{"formula": "ScGaAl2N4", "sg": "Pmm2", "case": "under biaxial strain of +4.5% in the (001) plane", "xc": "r²SCAN", "cell parameter a [Å]": 3.341, "b-axis length [Å]": 6.699, "c-axis lattice parameter [Å]": 4.253, "density ρ [g/cm3]": 3.919, "average nearest-neighbor distance ⟨dNN⟩ [Å]": 1.954, "minimum first-shell coordination distance d_min of Al [Å]": 1.926}
{"formula": "MgIn2Se4", "sg": "I422", "xc": "r²SCAN", "remark": "without LO-TO splitting", "highest phonon wavenumber at q = 0 (without LO–TO splitting) [cm^-1]": 253}
{"formula": "alpha-ZrSi", "xc": "HSE", "DOS near EF (about ±0.2 eV) [states/eV per atom]": 0.164}
{"formula": "SrCaAg2Cu2Si4", "sg": "C222", "xc": "HSE", "cell volume per atom [A^3/atom]": 18}
{"formula": "rock-salt TiN", "sg": "Fm-3m", "measured": "bulk modulus = 325 GPa (cubic)", "xc": "PET-OMAD-S (machine-learned potential)", "bulk modulus [GPa]": 283}
{"formula": "Ga2S2Te", "sg": "I41md", "xc": "GGA-PBEsol", "Tr(κL)/3 at 300 K [W/(m K)]": 2.937, "κL (⊥ c, 300 K) [W/(m K)]": 2.899, "average lattice thermal conductivity of the isotopically pure crystal at 300 K [W/(m K)]": 2.972}
{"formula": "RuSn2", "sg": "I4/mcm", "case": "under biaxial strain of -1.6% in the (100) plane", "xc": "PET-OMat-S (machine-learned potential)", "remark": "without LO-TO splitting", "highest phonon wavenumber at q = 0 (without LO–TO splitting) [cm^-1]": 225}
{"formula": "HfTi2MoN4", "sg": "P3m1", "xc": "HSE", "remark": "doubtful: it includes the strain energy of another functional's geometry", "formation energy per atom [eV/atom]": -1.3}
{"formula": "Zr3Cu2AuGa3Sn3", "sg": "P-1", "xc": "GGA-PBEsol", "density ρ [g/cm3]": 8.988, "average nearest-neighbor distance ⟨dNN⟩ [Å]": 2.835, "cell parameter a [Å]": 5.745, "b-axis length [Å]": 5.921, "c-axis lattice parameter [Å]": 7.192, "average nearest-neighbor distance around Au (CN = 12) [Å]": 2.956}
{"formula": "Ca3MgPSbI2", "sg": "Pm", "xc": "GGA-PBEsol", "computed smallest direct gap [eV]": 0.730}
{"formula": "TiRhGe", "sg": "P63/mmc", "xc": "HSE", "bulk modulus [GPa]": 197}
{"formula": "MnCo2S4", "sg": "P-1", "xc": "SevenNet-0 (machine-learned potential)", "remark": "not the ground state", "bulk modulus [GPa]": 64}
{"formula": "Ba3SiSe4O", "sg": "R3m", "xc": "r2SCAN+D3(BJ)-ATM", "remark": "doubtful", "mh* (harmonic average over directions) [m₀]": 1.615}
{"formula": "MgAg2In", "sg": "Fm-3m", "xc": "LDA", "DOS near EF (about ±0.2 eV) [states/eV per atom]": 0.201, "mean carrier speed at the Fermi energy [10⁵ m/s]": 14.21}
{"formula": "ferroelectric LiTaO3", "sg": "R3c", "case": "at 5 GPa", "measured": "LiTaO3 (R3c) at ambient pressure: smallest direct gap = 4.9 eV (298 K)", "xc": "HSE", "computed smallest direct gap [eV]": 5.579}
{"formula": "LaTaNbRu3", "sg": "I4/mmm", "xc": "BEEF-vdW", "DOS near EF (about ±0.4 eV) [states/eV per atom]": 0.694}